Computed values

formula & case & theory & remark & thermodynamic threshold (T = 0 K) [eV] \\
\hline
gas-phase dissociative ionization e⁻ + W(CO)4(NCMe) → W(CO)3(NCMe)⁺ + CO + 2 e⁻ & NCMe: acetonitrile & ωB97M-V//ωB97X-D3(BJ) & not checked against measurements; far from the other functionals & 8.50 \\
gas-phase dissociative electron attachment e⁻ + Co(vtms)(CO)2(NO) → Co(vtms)(CO)2 + NO⁻ & vtms: vinyltrimethylsilane & ωB97M-V//ωB97X-D3(BJ) & not checked against measurements; spin-contaminated & 0.98 \\
gas-phase dissociative ionization e⁻ + Co(NMe2)2 → Co(NMe2) + NMe2⁺ (rearranged) + 2 e⁻ & - & B2GP-PLYP-D3(BJ)//ωB97X-D3(BJ) & not checked against measurements; a ground state's spin is unsure & 8.91 \\
gas-phase dissociative ionization e⁻ + Hf(SiH3)(NMe2)3 → Hf(SiH3)(NMe2)2 + NMe2⁺ (rearranged) + 2 e⁻ & - & ωB97M-V//ωB97X-D3(BJ) & not checked against measurements & 10.18 \\
gas-phase dissociative ionization e⁻ + CrCpF → CrF + Cp⁺ + 2 e⁻ & - & PBE0-D3(BJ)//ωB97X-D3(BJ) & not checked against measurements & 11.33 \\
gas-phase dissociative ionization e⁻ + Hf(NMe2)(OH) → Hf(OH) + NMe2⁺ (rearranged) + 2 e⁻ & - & ωB97M-V//ωB97X-D3(BJ) & not checked against measurements & 9.60 \\
the gas-phase ion-pair formation e⁻ + La(NH2)(NMe2)2 → La(NMe2)2⁺ + NH2⁻ + e⁻ & - & r2SCAN-D4//ωB97X-D3(BJ) & not checked against measurements & 7.84 \\
gas-phase dissociative ionization e⁻ + BPhCl2 → BCl2⁺ + Ph + 2 e⁻ & - & PBE0-D3(BJ)//ωB97X-D3(BJ) & not checked against measurements & 12.41 \\
the gas-phase dissociative ionization e⁻ + Hf(OMe)3(OSiMe3) → Hf(OMe)3 + OSiMe3⁺ (rearranged) + 2 e⁻ & - & PBE0-D3(BJ)//ωB97X-D3(BJ) & not checked against measurements & 11.82 \\
the gas-phase dissociative ionization e⁻ + TaCl3(OiPr)2 → TaCl3(OiPr) + OiPr⁺ (rearranged) + 2 e⁻ & - & PBE0-D3(BJ)//ωB97X-D3(BJ) & not checked against measurements & 9.86 \\
the gas-phase ion-pair formation e⁻ + Mg(OH)(dmap) → Mg(dmap)⁺ + OH⁻ + e⁻ & dmap: 1-dimethylamino-2-propoxo & ωB97M-V//ωB97X-D3(BJ) & not checked against measurements & 9.02 \\
the gas-phase dissociative electron attachment e⁻ + TeCl(NiPr2) → TeCl⁻ + NiPr2 & - & B2GP-PLYP-D3(BJ)//ωB97X-D3(BJ) & not checked against measurements & -0.21 \\
gas-phase dissociative electron attachment e⁻ + As(NEt2)2(OH) → As(NEt2)2 + OH⁻ & - & PBE0-D3(BJ)//ωB97X-D3(BJ) & not checked against measurements & 1.90 \\
the gas-phase ion-pair formation e⁻ + InF3(NCMe) → InF2(NCMe)⁺ + F⁻ + e⁻ & NCMe: acetonitrile & CCSD(T)//ωB97X-D3(BJ) & not checked against measurements & 8.67 \\
the gas-phase dissociative electron attachment e⁻ + VCl3(OEt) → VCl2(OEt)⁻ + Cl & - & CCSD(T)//ωB97X-D3(BJ) & not checked against measurements; some of this molecule's thresholds have a large triples correction & 1.36 \\
gas-phase dissociative electron attachment e⁻ + TeCl(OSiMe3) → Te(OSiMe3)⁻ + Cl & - & ωB97M-V//ωB97X-D3(BJ) & not checked against measurements & 0.69 \\